Mg3ZrIr4 (P4/mmm) by r2SCAN → electronic density of states N(E_F) with SO coupling 0.34 per eV per atom, cohesive energy including spin-orbit coupling 5.12 eV atom⁻¹
Y4PtCu3 (Pmm2) by r2SCAN → electronic density of states N(E_F) with SO coupling 0.69 per eV per atom, cohesive energy including spin-orbit coupling 4.67 eV atom⁻¹
ZrTaC (C2/m) by r2SCAN → electronic density of states N(E_F) with SO coupling 0.46 per eV per atom, cohesive energy including spin-orbit coupling 7.57 eV atom⁻¹
HfIr6Si4 (P-6m2) by r2SCAN → electronic density of states N(E_F) with SO coupling 0.42 per eV per atom, cohesive energy including spin-orbit coupling 6.50 eV atom⁻¹